First-principles data

According to r²SCAN, C4CaCr4 in I4/m, #87 has an average Ca Bader charge of 1.40 e, an average Cr Bader charge of 1.18 e and an average C Bader charge of -1.53 e.